Simulation summary

an O vacancy near the interface of Al2O3 on In-terminated InP(001), 0.7 Å into the amorphous Al2O3 from interface 2, the lower cation-terminated (001) face of InP against Al2O3, at a site bonded to 2 Al + 1 In / HISS (remark: one site in one model; a lower structure may be missing; the same calculation in HSE06 missed its lab check) / transition level above valence band of InP (+2/0) 0.45 eV